## O vacancy decorated with 2 H atoms near the (001) interface of monoclinic HfO2 on amorphous SiO2, 0.7 Å into the monoclinic HfO2 from interface 1
HISS results
remark: one site in one model; the passivant doesn't stay bonded at the defect; a nearby site is lower; a lower state of another sort isn't counted; its depth differs with its charge; the same calculation in HSE06 missed its lab check
transition level above valence band of monoclinic HfO2 (+4/+2): 2.79 eV

## the reaction SiH4* → SiH3* + H* on Si-terminated NbSi2(10-12) precovered with 7.8 CH3 per nm², 1.53 nm² cell
rev-vdW-DF2 results
remark: the surface itself rearranges; the layer rearranges into a higher form than its reference, and a lower one may exist; may include a further rebuilding of the surface
Si-H distance in the transition state (breaking bond): 2.11 Å
magnitude of the transition state's imaginary frequency (rigid slab): 352 cm-1
net Bader charge on the adsorbate in the transition state: -0.65 e
zero-point correction to the forward barrier: -0.04 eV

## NiSi (Pnma, orthorhombic), Cd at an interstitial site (Cd_i)
DFT-r2SCAN results
remark: not checked against measurements; it pushes an atom of Ni off its site
solution energy (against bulk Cd): 3.56 eV

## NH3 on Cp-precovered Rh(211) (1.7 Cp/nm²), 1.78 nm² cell
rev-vdW-DF2 results
remark: this method missed its lab check on clean surfaces; the search may have missed a lower arrangement of the layer
adsorption energy (negative if bound): -1.00 eV

## CH3CH2O on (CH3)3CN-precovered Mo(110) (2.9 (CH3)3CN/nm²), 1.75 nm² cell
r2SCAN+rVV10//rev-vdW-DF2 results
remark: the same calculation in rev-vdW-DF2 missed its lab check on clean surfaces; the clean surface's cell may differ in width
change in adsorption energy from the clean surface (positive if weaker): 0.41 eV

## tetragonal O3SrTi, Mg atom occupying a Ti lattice site (MgTi), net spin 1 μB at charge -1 and 0 μB at charge -2
DD-r2SCAN results
remark: one charge is never the lowest (negative U); depends on the cell's size; may include a distortion of the host itself; such barriers missed their lab check, and real ones can be far lower
classical capture barrier from the configuration-coordinate curves (electron capture at charge -1): 0.84 eV

## ZrF4 in its bulk form (C2/c), etch reaction ZrF4(s) + H2O(g) → ZrF3(OH)(g) + HF(g)
ωB97M-V//r2SCAN+rVV10 results
remark: only r2SCAN+rVV10 has a lab check's verdict
overall reaction energy per atom removed: 3.10 eV

## 4H-SiC (P63mc), Mg on Si's site next to interstitial C, on the quasi-cubic site of Si, net spin 0 μB at charge +2 and 1 μB at charge +1, in a metastable form at charge +2
HISS + one-dimensional multiphonon theory with HSE06 coupling results
remark: it has rearranged away from the named sites; the same atoms are lower as another defect; such values missed their lab check badly, and real capture can be far faster
direct multiphonon capture cross-section at 300 K (hole capture at charge +1): 2.7e-17 cm²